Within r²SCAN+DMFT at 600 K with a fixed double counting, paramagnetic, from the conductivity under 0.5 eV, L12 FeNi3 [Pm-3m] is found to have a plasma energy of the conductivity under 0.5 eV by DMFT of 5.14 eV.
Within r²SCAN+DMFT at 600 K with a fixed double counting, paramagnetic, from the conductivity under 0.5 eV, FeMnZr [Amm2] is found to have a plasma energy of the conductivity under 0.5 eV by DMFT of 4.16 eV.
Within PBEsol+DMFT at 600 K with no U on the anions, paramagnetic, from the conductivity under 0.5 eV, Co3NaNiO8 [C2/m] (remark: as a metal, which may be false) is found to have a plasma energy of the conductivity under 0.5 eV by DMFT of 1.43 eV.
Within r²SCAN+DMFT at 600 K with a fixed double counting, paramagnetic, from the conductivity under 0.5 eV, Mn2FeGa [Imm2] is found to have a plasma energy of the conductivity under 0.5 eV by DMFT of 3.86 eV.